DFT results

* SrIrIn2, (001)-cut slab, ~8 Å thick, outermost In replaced by Ga: r2SCAN density of electronic states g(E) within roughly 0.2 eV on either side of the Fermi level 0.426 states/eV per atom
* Mo10CuRhAl4 [I-42m, No. 121]: r2SCAN calculated E_gap 0.00 eV
* Ge2BiSb3Te8 [Cm, No. 8]: rVV10 calculated largest spacing between adjacent energy levels near the Fermi level 0.246 eV, calculated energy separation between the highest filled and lowest empty states 0.246 eV
* TeSO4 [Cc, No. 9], V_{O}^{0} (site 4 of 4), relative to the pure elements, supercell of 24 atoms: r²SCAN+rVV10 (remark: doubtful: it includes the strain energy of another functional's geometry) ΔE_f 2.79 eV